DFT results

Within transition-state theory on r2SCAN+rVV10, the reaction H2Se(g) → SeH* + H* (dissociative adsorption; SeH goes to the Ga atom and H to the As atom) at two bonded surface atoms (bare Ga and bare As) on clean GaAs(110) (1.35 nm² cell) (remark: this method missed its lab check on barriers) is found to have a decadic logarithm of the rate per available site in 1/s, from the gas phase over the barrier, at 1 Torr and 400 °C of 2.9, a decadic logarithm of the rate per available site in 1/s, from the gas phase over the barrier, at 1 Torr and 550 °C of 2.9, a decadic logarithm of the rate per available site in 1/s, from the gas phase over the barrier, at 1 Torr and 700 °C of 2.8, a log10 of the surface reaction rate constant in s⁻¹, starting from the adsorbed state, at 400 °C of 7.6, a log10 of the surface reaction rate constant in s⁻¹, starting from the adsorbed state, at 550 °C of 8.6 and a log10 of the surface reaction rate constant in s⁻¹, starting from the adsorbed state, at 700 °C of 9.3.

Substitutional nitrogen on the oxygen site next to substitutional yttrium on the titanium site (NO–YTi) in anatase TiO2 (space group I41/amd, no. 141) (charge -1, spin 1/2, about C2v symmetry, nucleus: O with 3 Ti at 1.92 to 1.99 Å, 2.7 Å from the atom with the most spin, mean of 4 alike) was studied in DFT-HSE06 (remark: this charge is never the stable one), where its net p-electron spin within the atom's projector augmented-wave sphere equals 0.032 electrons.

the reaction Co(Me-amd)2(g) + 4 HCOOH(g) → Co(s) + 4 HCN(g) + 8 CO(g) + 11 H2(g) (Me-amd: N,N'-dimethylacetamidinate) was studied in RPBE//rev-vdW-DF2 (remark: this method missed its lab check, putting depositions too far uphill), where its electronic contribution to the reaction energy equals 13.76 eV, its reaction free energy at 200 °C with each gas at 1 bar equals -0.88 eV, its reaction free energy at 300 °C with each gas at 1 bar equals -3.31 eV and its reaction free energy at 400 °C with each gas at 1 bar equals -5.77 eV.

diffusion of the pair of substitutional Cl and a vacancy on Si sites along the Σ5 (210)[001] symmetric tilt grain boundary in fluorite NiSi2 was studied in DFT-PBEsol (remark: not checked against measurements), where its migration barrier along [001] equals 2.18 eV, its migration barrier along [1-20] equals 2.18 eV, its minimum migration barrier over directions, relative to the bulk value equals 0.57 eV and its migration barrier in the easiest direction minus the bulk's, plus the segregation energy equals -0.64 eV.